Computed values

wurtzite GaN (P63mc), Sc on Ga's site next to interstitial N, charge 0, spin 1/2, about C1 symmetry, nucleus: Ga with 4 N at 1.92 to 1.94 Å, 2.75 Å from the atom with the most spin; PBEsol on HSE06 geometries (remark: the isotropic part lacks core polarization); ⁶⁹Ga isotropic hyperfine coupling: 171 MHz; anisotropic part (A∥ − a_iso)/2 of the ⁶⁹Ga hyperfine interaction: 18.9 MHz
gallium(III) arsenide (GaAs), Zn incorporated on the Ga sublattice next to a Ga antisite on the As site (Zn(Ga)–Ga(As)), charge 0, spin 1/2, about Cs symmetry, nucleus: Ga with 4 As at 2.45 to 2.46 Å, 6.16 Å from the atom with the most spin, mean of 2 alike; PBEsol on HSE06 geometries (remark: probably depends on the cell's size; the isotropic part lacks core polarization); ⁶⁹Ga isotropic hyperfine coupling: 14.4 MHz; anisotropic part (A∥ − a_iso)/2 of the ⁶⁹Ga hyperfine interaction: 5.12 MHz
zinc-blende GaP (F-43m), Hf on Ga's site, charge 0, spin 1/2, about D2 symmetry, nucleus: Ga with 4 P at 2.35 to 2.36 Å, 3.9 Å from the atom with the most spin, mean of 4 alike, the higher in isotropic coupling's size of 2 such; DD-PBE0 on HSE06 geometries (remark: the isotropic part lacks core polarization); ⁶⁹Ga isotropic hyperfine coupling: 113 MHz; anisotropic part (A∥ − a_iso)/2 of the ⁶⁹Ga hyperfine interaction: 1.92 MHz
beta-gallia (C2/m, monoclinic), Te incorporated on the O sublattice (Te(O)), charge +1, spin 1/2, on the O site with 3 Ga at a mean 1.91 Å, about Cs symmetry, nucleus: Ga with 6 O at 1.94 to 2.10 Å, 4.37 Å from the atom with the most spin, mean of 2 alike; r2SCAN on HSE06 geometries (remark: this charge is never the stable one; the isotropic part lacks core polarization; in a test radical the isotropic part was over 25% off the all-electron value); ⁶⁹Ga isotropic hyperfine coupling: 22.0 MHz; anisotropic part (A∥ − a_iso)/2 of the ⁶⁹Ga hyperfine interaction: 2.67 MHz